Calculated properties

Task: estimate the scalar-relativistic r2SCAN result for the isolated neutral Be–Cu diatomic system (lowest state found, E_int/Vnn, with Vnn the nuclear repulsion energy) (remark: not checked against measurements).
Answer: screening function at an interatomic distance of 0.8 Å 0.0228, screening function at an interatomic distance of 0.9 Å 0.0155, screening function at an interatomic distance of 1 Å 0.0106, screening function at an interatomic distance of 1.1 Å 0.00719, screening function at an interatomic distance of 1.2 Å 0.00470 and screening function at an interatomic distance of 1.3 Å 0.00280

Task: estimate the scalar-relativistic r2SCAN result for an isolated pair of neutral Mo and Tl atoms (lowest electronic state found, the interaction energy over the bare nuclei's repulsion) (remark: not checked against measurements; lacks spin-orbit coupling, which matters here).
Answer: screening function at an interatomic distance of 1.8 Å 0.000406, screening function at an interatomic distance of 2 Å 0.000182, screening function at an interatomic distance of 2.2 Å 5.71e-05, screening function at an interatomic distance of 2.4 Å -3.4e-06 and screening function at an interatomic distance of 2.6 Å -3.24e-05